methylated amorphous SiO2 with 2.8 Si-CH3/nm² and 1.4 OH/nm² (model of SiOCH), MoO2Br2 adsorbed, 1.45 nm² cell / HSE06-D3(BJ)//r2SCAN+rVV10 (remark: not checked against measurements; one patch of a glass that a learned potential made; the slab may have a lower form) / molecular adsorption energy (negative if bound): -0.94 eV
amorphous Al2O3 with 7.2 OH per 100 Å² of surface, bis(ethylcyclopentadienyl)ruthenium adsorbed, 1.11 nm² cell / HSE06-D3(BJ)//r2SCAN+rVV10 (remark: not checked against measurements; includes a surface proton's move; one patch of a glass that a learned potential made; the slab has a lower form) / molecular adsorption energy (negative if bound): -1.28 eV